Computed values

diamond cubic elemental silicon (Fd-3m), Ti(i), charge +1, spin 3/2, about Td symmetry, nucleus: Si with 4 Si at 2.33 to 2.42 Å and 1 Ti at 2.47 Å, 2.47 Å from the atom with the most spin, mean of 4 alike by PBEsol on HSE06 geometries -> net spin on the atom (in its Voronoi cell) 0.062 electrons